DFT results

## amorphous InGaZnO4 (cooled at 3 K/ps), Ga atom (neighbours O at 1.81, 1.82 and 1.86 Å; H at 1.61 Å; nearest metal Zn at 2.98 Å; 1.61 Å from the defect) at an O vacancy holding one H (charge +1; as H on metal; the missing O was bonded to 2 Ga and 1 Zn; nearest metals Ga at 1.7 Å, Zn at 1.8 Å, Ga at 2.1 Å, Zn at 3.6 Å and In at 3.6 Å)
LAK on r2SCAN geometries results
remark: such values missed their lab check; a learned potential made the glass; includes a lasting rearrangement of the glass
quadrupole coupling C_Q of ⁷¹Ga: -10.0 MHz
field-gradient asymmetry η: 0.75